Simulation summary

| formula | space group | system | functional | remark | specific surface energy [J/m²] | expt. |
|---|---|---|---|---|---|---|
| β-AlGaO3(100) surface | - | film thickness 11.8 Å | DFT (PBEsol) | doubtful: it includes the strain energy of another functional's geometry | 0.97 | - |
| anatase TiO2(110) surface | I41/amd | film thickness 4.0 Å | rigid-ion Morse (force field) | - | 2.23 | TiO2 (anatase, I41/amd): mean surface energy 0.7 J/m² |
| zinc-blende CuCl(110) surface | - | film thickness 11.2 Å | DFT (PBE) | doubtful: it includes the strain energy of another functional's geometry | -0.20 | - |
| OsS2(100) surface | Pnnm | film thickness 9.0 Å | PET-MAD-S 1.6 (machine-learned potential) | - | 2.08 | - |
| delafossite CoPtO2(11-20) surface | - | film thickness 8.6 Å | r2SCAN+rVV10 | doubtful: it includes the strain energy of another functional's geometry | 2.31 | - |
| Fe2Si(10-10) surface | P-3m1 | film thickness 10.2 Å | CHGNet 0.3.0 (machine-learned potential) | - | 1.30 | - |
| Si2C | Imm2 | (100) surface, 9.7 Å film | PET-MAD-S 1.6 (machine-learned potential) | - | 1.79 | - |
| wurtzite AlP(10-10) surface | P63mc | film thickness 16.6 Å | PET-OMAD-S+D3(BJ) (machine-learned potential) | - | 1.17 | - |
| TiHfO4(010) surface | P21/m | film thickness 3.8 Å | r2SCAN meta-GGA | doubtful: it includes the strain energy of another functional's geometry | 0.56 | - |
| BiAlO3(11-20) surface | R-3 | film thickness 5.0 Å | PBE+D3(BJ) | doubtful: it includes the strain energy of another functional's geometry | 0.98 | - |
| NbTaHfC3(010) surface | Imm2 | film thickness 9.0 Å | DFT (PBEsol) | - | 1.75 | - |
| Au | Fm-3m | (001) surface, 4.2 Å film | CHGNet 0.3.0 (machine-learned potential) | - | 0.43 | Au (Fm-3m): mean surface energy 1.41 J/m² (near melting point) |
| wurtzite ZnS(11-20) surface | - | film thickness 5.8 Å | DFT (PBE) | - | 0.40 | - |
| NiCu2 | Immm | (110) surface, 10.2 Å film | PW91 | doubtful: it includes the strain energy of another functional's geometry | 1.48 | - |
| TiZrO4(100) surface | Pmma | film thickness 7.8 Å | rigid-ion Morse (force field) | - | 1.69 | - |
| CsCl-type AlNi(110) surface | - | film thickness 8.2 Å | revPBE | - | 1.65 | - |
| SrAgAs | P63/mmc | (11-20) surface, 6.7 Å film | DFT-LDA | - | 1.08 | - |
| InSc3YN5(010) surface | Imm2 | film thickness 9.2 Å | DFT (PBE) | doubtful: it includes the strain energy of another functional's geometry | 0.90 | - |
| galena (PbS) | - | (110) surface, film thickness 18.8 Å | PET-OMAD-S (machine-learned potential) | - | 0.47 | - |
| Co2Fe(001) surface | I4/mmm | film thickness 10.6 Å | EAM (force field) | - | 2.00 | - |
| HfZrO4 | Pc | (010) surface, 10.6 Å film | DFT (PBE) | - | 1.13 | - |
| OsSbSe(001) surface | P21/c | film thickness 8.9 Å | DFT (PBE) | doubtful: it includes the strain energy of another functional's geometry | 1.23 | - |
| NiFe3P2(100) surface | Pmn21 | film thickness 3.5 Å | r2SCAN meta-GGA | doubtful: it includes the strain energy of another functional's geometry | 1.74 | - |
| TiHfGe2(010) surface | Amm2 | film thickness 7.6 Å | DFT (PBEsol) | - | 1.80 | - |